Calculated properties

CoAl (space group P2$_{1}$3) (+3.6% [110]/[001] shear strain) was studied in DFT (PBEsol), where its mean NN distance equals 2.361 angstrom, its shortest center-to-vertex distance in the Al coordination polyhedron equals 2.339 angstrom and its longest Al bond length in the first coordination shell equals 2.869 angstrom.
TiZrC2 (space group P4/mmm) was studied in r2SCAN meta-GGA, where its formation energy from the elements equals -0.95 eV atom⁻¹.
Ga$_{3}$AsSb$_{2}$ (space group P3m1) (uniaxial strain ∥ [1$\bar{1}$00]: +3.6%) was studied in PET-MAD-S 1.6 (machine-learned potential), where its E$_{strained}$ − E$_{unstrained}$ equals 9.010 meV per atom and its uniaxial stress (tension positive) equals 3.009 GPa.
As measured, SnO2 (phase not stated) has a band gap of 3.5 eV (before swift heavy ion irradiation). Within rSCAN, SnO2 (space group P63/mmc) is found to have a theoretical band-gap energy of 2.02 eV.